Computed values

r2SCAN+SOC gives holes in SrBi2O4 (R-3m) a Seebeck coefficient at 900 K (doping 1e+18 per cm³) of 789 μV/K, a Seebeck coefficient at 900 K (doping 1e+19 per cm³) of 591 μV/K, a Seebeck coefficient at 900 K (doping 1e+20 per cm³) of 393 μV/K and a Seebeck coefficient at 900 K (doping 1e+21 per cm³) of 195 μV/K. HSE06+SOC predicts that electrons in chalcopyrite silver selenogallate (I-42d) has a Seebeck coefficient at 900 K (doping 1e+18 per cm³) of -374 μV/K, a Seebeck coefficient at 900 K (doping 1e+19 per cm³) of -189 μV/K and a Seebeck coefficient at 900 K (doping 1e+20 per cm³) of -65 μV/K. HSE06+SOC gives electrons in trigonal potassium aluminium molybdate (P-3m1) (remark: The electrons are so heavy that they may hop rather than move in bands, which the calculation assumes) a Seebeck coefficient at 900 K (doping 1e+18 per cm³) of -864 μV/K, a Seebeck coefficient at 900 K (doping 1e+19 per cm³) of -666 μV/K, a Seebeck coefficient at 900 K (doping 1e+20 per cm³) of -467 μV/K and a Seebeck coefficient at 900 K (doping 1e+21 per cm³) of -267 μV/K. r2SCAN+SOC predicts that electrons in monoclinic Sn<sub>3</sub>SeS<sub>3</sub> (P2<sub>1</sub>/m) (remark: The undoped crystal's own electrons and holes change the coefficient by 10 μV/K or more up to 10¹⁹ per cm³ at 300 K, up to 10²⁰ at 600 K and up to 10²⁰ at 900 K, and the second set's often at heavier doping and lower temperature too. Those values, of which some even have their sign reversed, hang on the overlap, and on giving electrons and holes the same relaxation time. r2SCAN can close a real gap. HSE06 gives these bands a gap of 0.20 eV) has a Seebeck coefficient at 900 K (doping 1e+18 per cm³) of -12 μV/K, a Seebeck coefficient at 900 K (doping 1e+19 per cm³) of -19 μV/K, a Seebeck coefficient at 900 K (doping 1e+20 per cm³) of -88 μV/K and a Seebeck coefficient at 900 K (doping 1e+21 per cm³) of -118 μV/K. r2SCAN+SOC predicts that electrons in moganite (silicon(IV) oxide) (C2/c) has a Seebeck coefficient at 900 K (doping 1e+18 per cm³) of -548 μV/K, a Seebeck coefficient at 900 K (doping 1e+19 per cm³) of -351 μV/K and a Seebeck coefficient at 900 K (doping 1e+20 per cm³) of -166 μV/K. HSE06+SOC gives electrons in triclinic calcium arsenate fluoride (P-1) a Seebeck coefficient at 900 K (doping 1e+18 per cm³) of -542 μV/K, a Seebeck coefficient at 900 K (doping 1e+19 per cm³) of -345 μV/K and a Seebeck coefficient at 900 K (doping 1e+20 per cm³) of -162 μV/K. r2SCAN+SOC predicts that holes in rhombohedral Ba<sub>2</sub>PCl (R-3m) (remark: The undoped crystal's own electrons and holes change the coefficient by 10 μV/K or more up to 10¹⁸ per cm³ at 900 K, and the second set's often at heavier doping and lower temperature too. Those values hang on the gap, and on giving electrons and holes the same relaxation time. r2SCAN usually makes a gap too narrow. HSE06 gives these bands a gap of 1.81 eV) has a Seebeck coefficient at 900 K (doping 1e+18 per cm³) of 406 μV/K, a Seebeck coefficient at 900 K (doping 1e+19 per cm³) of 667 μV/K, a Seebeck coefficient at 900 K (doping 1e+20 per cm³) of 475 μV/K and a Seebeck coefficient at 900 K (doping 1e+21 per cm³) of 279 μV/K. HSE06+SOC predicts that holes in cubic silver orthomolybdate (Fd-3m) has a Seebeck coefficient at 900 K (doping 1e+18 per cm³) of 847 μV/K, a Seebeck coefficient at 900 K (doping 1e+19 per cm³) of 648 μV/K, a Seebeck coefficient at 900 K (doping 1e+20 per cm³) of 451 μV/K and a Seebeck coefficient at 900 K (doping 1e+21 per cm³) of 259 μV/K.